Calculated properties

| Compound | Symmetry | Case | Method | Result |
|---|---|---|---|---|
| BaCu2Al | R-3m | +2.25% uniaxial strain along [0001] | HSE06 | theoretical band gap 0.00 eV |
| AgSr2Br5 | C2/c | - | PBEsol | static dielectric constant 10.7 |
| SrCuSi | P-6m2 | - | AM05 | volume 22.1 Å³ per atom |
| AsCrF6 | R-3 | - | PBEsol | bulk modulus 22 GPa |